DFT results

Compound  Space group  System  Theory  Remark  Result  observed
Hf2CrMn  Fm-3m, #225  -  HSE06  -  density of states within about 0.2 eV of the Fermi level 0.274 states/eV per atom; spin polarisation near the Fermi level -65.23 %; largest spin moment on one atom 3.241 μB  -
CaTiF6  R-3m  -  WC  -  volume 12.0 Å³ per atom  -
α-Ga4GeO8  -  uniaxial ε_[010] = +3%, ε_⊥ = 0  r2SCAN  -  mean distance to the nearest neighbour 1.870 Å; shortest distance from O to its first shell of neighbours 1.843 Å; longest distance from O to its first shell of neighbours 2.081 Å  -
Mg4Co  Ibam, #72  -  PBEsol  -  spin polarisation near the Fermi level -34.17 %; largest spin moment on one atom 1.046 μB  -
BaAs3  C2/m, #12  uniaxial [001] strain of +2%  r2SCAN  -  density of states within about 0.2 eV of the Fermi level 0.061 states/eV per atom; energy relative to the unstrained cell 1.553 meV/atom; uniaxial stress, positive in tension 0.922 GPa  -
Fe6AlSi  R-3m, #166  -  r²SCAN+rVV10  -  magnetic moment 1.74 μB per atom  Fe3Al0.5Si0.5 (alloy): saturation moment per atom = 1.38 μB (10 K, spontaneous magnetisation, vibrating sample magnetometer)
BaCo2Pb2  I4/mmm, #139  -  r2SCAN  -  density of states within about 0.2 eV of the Fermi level 1.015 states/eV per atom; spin polarisation near the Fermi level -44.46 %; largest spin moment on one atom 1.545 μB  -
Ta2VO6  P42/mnm  +3% biaxial strain in the (001) plane  PBEsol  not the ground state; doubtful: two programs disagree under PBEsol  extinction coefficient at 589 nm 0.610; extinction coefficient at 193 nm 1.460  -
ZrNi4Sb  F-43m  +1.2% biaxial strain in the (001) plane  SOGGA  -  calculated band gap 0.00 eV  -
GeCu3O4  Pc, #7  -  PBEsol  -  mean distance from the Ge site to its 4 nearest neighbours 1.793 Å  -
CaK2Se2  P-3m1, #164  -  MS0  -  electron effective mass 0.30 electron masses  -
SrSi4O9  C2, #5  -  PBEsol  without LO-TO splitting  highest zone-center phonon 1014 cm⁻¹  -